Crystal	Symmetry	Case	Method	Electronic density of states near the Fermi level (within about 0.2 eV) [states/eV per atom]
Ti5WRu4	P4/mmm	at 8 GPa	DFT-LDA	0.479